First-principles data

the reaction RhCl(PF3)2* → Rh(PF3)2* + Cl* on Rh(211) / RPBE//rev-vdW-DF2 (remark: a bond is so stretched that an adsorbate may be little more than its pieces; it probably has a faster way to split) / barrier height from the adsorbed reactant to the transition state: 0.03 eV
hydroxylated α-Al2O3(0001), with 15.3 bridging OH per nm², C atom (bonded to 2 H, C and Al; one of 3 alike) of intact adsorbed AlEt3, coverage 0.73 per nm² / PBEsol ΔSCF on r²SCAN+rVV10 geometries (remark: its lab check passed, but had no case like this) / C 1s core ionization energy (relative to the vacuum level of the surface with no adsorbate, calibrated using one experimental peak): 287.69 eV
AuAl2 (Fm-3m, No. 225), antisite gold on the aluminum sublattice (AuAl) / PBEsol + defect scattering theory (remark: not checked against measurements; spin-orbit coupling would change it) / dilute-limit defect resistivity per at.%: 4.62 μΩ cm per at.%
Mo3Si (Pm-3n, No. 223), disorder due to antisite defects, long-range order parameter S = 0.50, with 1 fully ordered and 0 fully disordered / PBEsol / DOS at E_F: 0.63 states/(eV atom) / excess energy per atom over the defect-free crystal: 0.236 eV/atom
amorphous InGaZnO4 quenched at 270 K/ps, Zn atom (bonded to 4 O; 3.94 Å from the defect) at an O vacancy (charge +2; the missing O was bonded to 1 In, 1 Ga and 2 Zn; nearest metals In at 2.2 Å, Ga at 2.4 Å, Zn at 2.4 Å, Zn at 2.5 Å and In at 3.6 Å) / r2SCAN (remark: such values missed their lab check; a learned potential made the glass) / electric quadrupole interaction constant C_Q(⁶⁷Zn): 27.5 MHz / EFG asymmetry parameter η: 0.79
monoclinic HfO2 (P2_1/c, No. 14), defect pair of an oxygen vacancy and a substitutional lanthanum impurity at the hafnium site (VO–LaHf), 3-fold Hf-coordinated O site, mean distance 2.08 Å, total magnetic moment 1 μB for q = +2 and 0 μB for q = +1 / HSE06 (remark: the host also self-traps holes; such energies were too low in their lab check) / vertical valence-band-to-defect transition energy, initial charge +2: 1.64 eV
the gas-phase dissociative electron attachment e⁻ + Nb(NEt2) → Nb + NEt2⁻ / r²SCAN-D4//ωB97X-D3(BJ) (remark: not checked against measurements) / E_th (thermochemical, 0 K): 2.69 eV
MgO (Fm-3m), vacancy of Mg next to interstitial H, in its lowest form at each charge / HSE06 (remark: the supercell may bias an open shell's anisotropy; not checked against measurements) / lowest (most negative or least positive) strain derivative of the formation energy among defect orientations, (001) biaxial tension, q = 0: -84 meV/% / maximum dE_f/dε over defect orientations for biaxial tensile strain in the (001) plane, charge state 0: -3 meV/% / minimum ∂E_form/∂ε over orientations, uniaxial tension along [110] with lateral relaxation, charge state 0: -40 meV/% / strain sensitivity of the defect formation energy under [110] uniaxial tensile stress, signed maximum over orientations (q = 0): -1 meV/%
free pair of neutral nickel and zirconium atoms, lowest-energy electronic state found / scalar-relativistic r²SCAN / splitting between the two lowest-energy electron configurations found (R = 0.5 Å): 0.61 eV / splitting between the two lowest-energy electron configurations found (R = 0.6 Å): 0.54 eV / splitting between the two lowest-energy electron configurations found (R = 0.7 Å): 0.18 eV / splitting between the two lowest-energy electron configurations found (R = 0.8 Å): 0.50 eV / splitting between the two lowest-energy electron configurations found (R = 0.9 Å): 0.50 eV / splitting between the two lowest-energy electron configurations found (R = 1 Å): 0.39 eV
monoclinic (P21/c) ZrO2 with La on 3.12% and Ga on 3.12% of cation sites and compensating vacancies on 1.56% of O sites, cell and ions relaxed to zero stress, single Zr30LaGaO63 SQS cell / r²SCAN+rVV10 (remark: not checked against measurements) / calculated band-gap energy (counting any defect levels): 3.83 eV
one Cr atom on free-standing monolayer 1T-PtS2 with two S vacancies, one in each face and as close as they can be / r²SCAN+rVV10 (remark: not checked against measurements; may not be converged; the empty opening is metastable; the highest hop lies on one face, not in the crossing; leaving the opening costs more; a lower state that displaces an atom of the sheet isn't counted) / barrier to cross the sheet from its most stable binding site: 0.56 eV
organosilicate glass (SiCOH) with one methyl group to three Si (modelled as Si30C10O55H30), one NO molecule, at one cell's bottleneck, centred 1.8 Å from the nearest atom of the undisturbed glass, closest contact O to H 2.44 Å / transition-state theory on r²SCAN+rVV10 (remark: not checked against measurements; the glass is a bond-switching model; the search can miss sites where the gas takes an electron or reacts; the top is approximate, as no saddle converged; uncertain by an order of magnitude or more; a real film may be far more permeable) / log₁₀[P/(mol m⁻¹ s⁻¹ Pa⁻¹)] (that cell, dilute gas, 25 °C): -14.3 / log₁₀[P/(mol m⁻¹ s⁻¹ Pa⁻¹)] (that cell, dilute gas, 200 °C): -14.2 / log₁₀[P/(mol m⁻¹ s⁻¹ Pa⁻¹)] (that cell, dilute gas, 400 °C): -14.1
reaction Ti(CH3CH(CH3)O)4* → Ti(CH3CH(CH3)O)3(CH3C(CH3)O)* + H* on Al-terminated Al3Ti(110) precovered with 5.9 CH3 per nm², surface cell area 1.87 nm² / r²SCAN+rVV10//rev-vdW-DF2 (remark: the same calculation in rev-vdW-DF2 missed its lab check on clean surfaces' barriers; the barrier may be too low, as DFT didn't follow the whole path; it binds differently on the clean surface) / E_TS(covered) − E_TS(clean), both relative to the gas phase: 2.22 eV
C (Fd-3m), Ni on C's site, net spin 3 μB at charge -1 and 2 μB at charge -2 / HISS (remark: such values missed their lab check) / vertical photoluminescence energy for electron capture at charge -1: 0.80 eV / vertical optical transition energy for electron ionization at q = -2: 1.20 eV / classical (Franck-Condon) emission energy for radiative hole capture at charge -2: 4.82 eV / vertical valence-band-to-defect transition energy, initial charge -1: 5.22 eV
free pair of neutral fluorine and platinum atoms, lowest state found, referenced to the free atoms / scalar-relativistic PBE0 (remark: not checked against measurements) / pair potential V(r) at r = 0.6 Å: 565.5 eV / pair potential V(r) at r = 0.7 Å: 317.7 eV
perovskite SrTiO3 with 1 Ti replaced by Hf in a supercell of 4 formula units, (110)-oriented film under +2% epitaxial strain, P1 symmetry, pseudocubic axes a ≤ b, monodomain at 0 K and fixed strain / r²SCAN+rVV10 with PBEsol's Born charges and ε∞ (remark: this method missed its lab check; for one orientation of the dopants; the field probably drives it into or near another form; the cell is polar, so this may be a frozen ferroelectric's response; omits the quantum motion that keeps real SrTiO3 non-polar) / cross-plane relative permittivity ε_r from the D–E chord between ±1 MV/cm: 136 / P_ind normal to the film (E = 1 MV/cm, stiffer sense): 6.66 μC/cm2 / energy-storage density W at 1 MV/cm normal to the film in the stiffer sense: 3.53 J/cm³